titanium silicide TiSi$_{2}$ (space group C2/c, monoclinic), Si-site Pd (12-fold site), 1 of 20 replaced; MACE-MPA-0 (machine-learned potential); energy of substitution 0.05 eV
platinum telluride PtTe (space group R$\bar{3}$m, rhombohedral), Te-site I, 1 of 26 replaced; LDA (remark: doubtful: it includes the strain energy of another functional's geometry); energy of substitution -0.10 eV
In$_{3}$BN$_{4}$ (space group P$\bar{4}$3m, cubic), B-site Ge, 1 of 8 replaced; r2SCAN; energy of substitution 0.08 eV
PdTl$_{2}$ intermetallic (space group I4/mcm, tetragonal), Pd-site Cd, 1 of 8 replaced; LDA (remark: doubtful: it includes the strain energy of another functional's geometry); energy of substitution 0.83 eV
strontium copper tin antimonide SrCu$_{2}$SnSb$_{2}$ (space group P$\bar{3}$m1, trigonal), Sb-site Te, 1 of 8 replaced; PBEsol; energy of substitution -0.30 eV
PdGeS (space group Pca21), Tl substituting for Ge, 1 in 8; SCAN+rVV10 (remark: doubtful: it includes the strain energy of another functional's geometry); energy of substitution 1.73 eV
AgAlTe2 (space group I-42d), Sn substituting for Ag, 1 in 8; TM (remark: doubtful: it includes the strain energy of another functional's geometry); energy of substitution 1.92 eV
WP2 (space group Cmc21), Na substituting for W, 1 in 12; PBEsol; energy of substitution 3.17 eV
bismuth arsenide Bi$_{4}$As$_{3}$ (space group R$\bar{3}$m, rhombohedral), Bi-site Mg (3-fold site), 1 of 16 replaced; BEEF-vdW (remark: doubtful: it includes the strain energy of another functional's geometry); energy of substitution -0.61 eV
yttrium nickel oxide Y$_{2}$Ni$_{2}$O$_{7}$ (space group Fd$\bar{3}$m, cubic), O-site P (next to 2 Ni), 1 of 28 replaced; PBEsol; energy of substitution 1.44 eV
Al$_{2}$Ga$_{4}$P$_{3}$Sb$_{3}$ (space group P3m1, trigonal), Ga-site Sn (site 4 of 4), 1 of 12 replaced; LDA (remark: doubtful: it includes the strain energy of another functional's geometry); energy of substitution 0.92 eV
cobalt copper sulfide Co$_{3}$CuS$_{8}$ (space group R$\bar{3}$, rhombohedral), S-site Se (next to 3 Co and 1 S), 1 of 16 replaced; PBEsol; energy of substitution 0.22 eV
4Ha-TaSe$_{2}$, Ta-site Ga (site 3 of 3), 1 of 12 replaced; optB88-vdW (remark: doubtful: it includes the strain energy of another functional's geometry); energy of substitution 2.62 eV
TiV$_{2}$Ir intermetallic (space group F$\bar{4}$3m, cubic), vanadium-site Hf (next to 4 Ti and 4 V), 1 of 16 replaced; vdW-DF2 (remark: doubtful: it includes the strain energy of another functional's geometry); energy of substitution 0.72 eV
antifluorite Mg$_{2}$C, C-site Cl, 1 of 16 replaced; BLYP (remark: doubtful: it includes the strain energy of another functional's geometry); energy of substitution 2.52 eV
Ti$_{2}$WSiC$_{4}$ (space group P3m1, trigonal), W-site Mo, 1 of 4 replaced; MACE-MPA-0 (machine-learned potential); energy of substitution -0.08 eV